DFT results

third transition state in the aqueous cleavage of the Ga-O bond of Ga(OH)2(H2O)-OZn(OH)(H2O)2 (a cluster model of an oxide of In, Ga, Zn or Sn, such as IGZO or ITO) by oxalic acid, 3 further explicit waters, etchant at 1 mol/L, a path on which the metal first binds the new group; at this point: H transfer | B3LYP-D4/C-PCM | Ga-O bond distance (bond to the leaving group) 2.087 Å | imaginary frequency magnitude 286 cm^-1
third transition state in the aqueous cleavage of the Ga-O bond of Ga(OH)2(H2O)-OGa(OH)2(H2O) (a cluster model of Ga2O3) by oxalic acid, 3 further explicit waters, etchant at 1 mol/L, a path on which the metal first binds the new group; at this point: Ga-O breaks and H transfer | B3LYP-D4/C-PCM | Ga-O bond distance (bond to the leaving group) 3.045 Å | imaginary frequency magnitude 70 cm^-1
transition state in the aqueous cleavage of the Ga-O bond of [Ga(H2O)5-OH2]³⁺ by water, 3 further explicit waters, in pure water, water exchange; at this point: Ga-O breaks | B3LYP-D4/C-PCM (remark: continuum solvation is poor at so high a charge) | Ga-O bond distance (bond to the leaving group) 2.879 Å | imaginary frequency magnitude 107 cm^-1
gaseous Ga(OMe)2⁺, singlet, cation of: dimethoxogallium | ωB97X-D3(BJ) | centre-to-ligand Ga–O distance 1.691 Å | θ(O–Ga–O) 171 deg
intermediate in the aqueous cleavage of the Ga-O bond of Ga(OH)2(H2O)-OSn(OH)3 (a cluster model of an oxide of In, Ga, Zn or Sn, such as IGZO or ITO) by F⁻, 3 further explicit waters, etchant at 1 mol/L, a path on which the metal first binds the new group; at this point: with the bond whole and a new group other than water on the metal | B3LYP-D4/C-PCM | Ga-O bond distance (bond to the leaving group) 1.939 Å | Ga–F distance to the incoming group 1.921 Å | new bond–leaving group bond angle 90 deg
gaseous Ga(OH) | PBE0-D3(BJ) | R(Ga-O), central atom-ligand 1.805 Å | IAO charge on the central Ga 0.48 e | QTAIM atomic charge q(Ga) at the central atom 0.70 e
gas-phase reaction Ga(CH<sub>3</sub>)<sub>3</sub> + CH<sub>3</sub>OH → Ga(CH<sub>3</sub>O)(CH<sub>3</sub>)<sub>2</sub> + CH<sub>4</sub> | ωB97X-D3(BJ) | Ga-O bond length in the first product (bond formed by the reaction) 1.80 Å | BO_Mayer(Ga–O) of the new bond in product 1 1.02 | net atomic charge of Ga in the first product by Hirshfeld partitioning 0.56 e | newly formed H–C bond distance in product 2 1.10 Å | Mayer bond order of the new H-C bond in the second product 1.00
gaseous Ga(OSiH3)⁺, doublet, cation of: (siloxo)gallium | ωB97X-D3(BJ) | Ga–O distance 1.726 Å
first intermediate in the aqueous cleavage of the Ga-O bond of Ga(OH)2(H2O)-OIn(OH)2(H2O) (a cluster model of an oxide of In, Ga, Zn or Sn, such as IGZO or ITO) by HF with H3O⁺, 3 further explicit waters, etchant at 1 mol/L, its parts already together, a path on which the metal first binds the new group; at this point: with the bond whole and a new group other than water on the metal | B3LYP-D4/C-PCM | Ga-O bond distance (bond to the leaving group) 1.885 Å | Ga–F distance to the incoming group 1.820 Å | new bond–leaving group bond angle 109 deg
first transition state in the aqueous cleavage of the Ga-O bond of Ga(OH)2(H2O)-OSn(OH)3 (a cluster model of an oxide of In, Ga, Zn or Sn, such as IGZO or ITO) by HF2⁻, 3 further explicit waters, etchant at 1 mol/L, a path on which the metal first binds the new group; at this point: Ga-F forms and H transfer | B3LYP-D4/C-PCM | Ga-O bond distance (bond to the leaving group) 1.916 Å | imaginary frequency magnitude 72 cm^-1 | length of the partially formed Ga-F bond 2.904 Å | angle θ between the incipient bond and the bond to the leaving group (LG) 75 deg
first transition state in the aqueous cleavage of the Ga-O bond of Ga(OH)2(H2O)-OSi(OH)3 (a cluster model of a silicate of Ga) by HCl, 3 further explicit waters, etchant at 1 mol/L, its parts already together, a path on which the metal first binds the new group; at this point: Ga-Cl forms | B3LYP-D4/C-PCM | Ga-O bond distance (bond to the leaving group) 1.821 Å | imaginary frequency magnitude 76 cm^-1 | length of the partially formed Ga-Cl bond 2.949 Å | angle θ between the incipient bond and the bond to the leaving group (LG) 91 deg
gaseous Ga(OSiH3)⁻, doublet, anion of: (siloxo)gallium | ωB97X-D3(BJ) (remark: more diffuse functions might bind the anion more; the ion is at best metastable) | Ga–O distance 1.928 Å